DFT results

With rev-vdW-DF2//r2SCAN+rVV10, we obtain for the reaction O-H* + Ru(EtCp)2 → O-Ru(EtCp)* + EtCpH (Ru(EtCp)2 = bis(ethylcyclopentadienyl)ruthenium) at a full inhibitor layer of octylphosphonic acid (bound by OctPO3H2 + OH* → PC8H18O3* + H2O; 0.7 per nm²) on amorphous SiO$_2$ with a methylated surface, used as a model of SiOCH, having 2.8 Si-CH$_3$ and 1.4 OH per square nanometer (slab cell with a surface area of 1.45 nm²) (remark: not checked against measurements; one patch of a glass that a learned potential made; the slab may have a lower form) a transition-state energy relative to the separated reactants of 1.61 eV, an activation energy E$_a$ referenced to the adsorbed state of 2.43 eV, a transition-state energy difference between the inhibited and uninhibited surfaces (inhibited − uninhibited, each at its best site) of 0.41 eV, an E(adsorbed products) − E(separated reactants) of 0.90 eV and a ΔE, separated reactants → separated products of 2.33 eV.